Calculated properties

Task: estimate the r2SCAN result for ScGaAl2O6 (Pna21).
Answer: density 4.28 g/cc and cohesive energy per atom 6.17 eV per atom

Q: What does LAK give for Cs2RbK6P3 (P-3m1, trigonal)?
A: The density is 2.89 g/cc and the decomposition energy (negative if stable) is 19 meV per atom.

Q: What does r2SCAN give for Ga2NbO5 (P-1, triclinic)?
A: The density is 5.57 g/cc, the decomposition energy (negative if stable) is 38 meV per atom and the cohesive energy per atom is 5.62 eV per atom.

Task: estimate the r2SCAN result for FeIn2Si (P4/nmm, tetragonal).
Answer: density 7.14 g/cc, cohesive energy per atom 3.59 eV per atom and density of states at the Fermi level 0.34 per eV per atom

Q: What does r2SCAN give for ZrMo2O6 (P21/c)?
A: The density is 6.21 g/cc, the decomposition energy (negative if stable) is 21 meV per atom, the cohesive energy per atom is 6.41 eV per atom and the density of states at the Fermi level is 0.11 per eV per atom.

Q: What does r²SCAN+rVV10 give for Zn5CN2 (R-3m, rhombohedral)?
A: The density is 5.56 g/cc, the decomposition energy (negative if stable) is 229 meV per atom, the cohesive energy per atom is 3.07 eV per atom and the density of states at the Fermi level is 0.19 per eV per atom.

Q: What does r2SCAN give for Zr2WN4 (C2/m, monoclinic)?
A: The density is 8.17 g/cc, the cohesive energy per atom is 6.78 eV per atom and the density of states at the Fermi level is 0.339 per eV per atom.

Q: What does r²SCAN+rVV10 give for Zr2S5 (P21/m)?
A: The density is 3.71 g/cc, the decomposition energy (negative if stable) is 3 meV per atom and the cohesive energy per atom is 5.50 eV per atom.
As measured, Zr2S5 (phase not stated) has a density of 4.1 g/cm³.